Computed values

At the r2SCAN+U level, NaTiP2O7 in P21/c shows an electron effective mass m* of 24.00 m_e.

According to r2SCAN meta-GGA, Ag₂BiZnF₈ in P2/m, no. 10 has an electron effective mass m* of 3.60 m_e.

According to r2SCAN+rVV10, BiSbO₃ in R3̄, no. 148 has an electron effective mass m* of 0.99 m_e.

According to r2SCAN+U, TiNbO₄ in C2/m, no. 12 has an electron effective mass m* of 2.00 m_e.

According to r2SCAN+rVV10, Cs₂NpBr₆ in Fm3̄m, no. 225 has an electron effective mass m* of 7.80 m_e.

At the r2SCAN+rVV10 level, ordered Rb₂Se₀.₅S₀.₅ in P4/mmm, no. 123 shows an electron effective mass m* of 0.35 m_e.

According to r2SCAN meta-GGA, NaB3O5 in Pna21 has an electron effective mass m* of 0.58 m_e.

According to r2SCAN+rVV10, RbY₂AgS₄ in Cmcm, no. 63 has an electron effective mass m* of 0.83 m_e.